Calculated properties

- chalcopyrite AgGaTe2: r²SCAN r2SCAN-calculated ε_inf 9.99 [measured: electronic permittivity 11.86 (chalcopyrite, in the basal plane)]
- ordered Mg0.5Hg0.5F2 (P21/c): r²SCAN r2SCAN-calculated ε_inf 2.64
- TlV3O9 (thallium vanadium oxide) (C2/c): r²SCAN r2SCAN-calculated ε_inf 3.85
- Bi2MgTiO6 (bismuth magnesium titanium oxide) (R3): r²SCAN r2SCAN-calculated ε_inf 5.77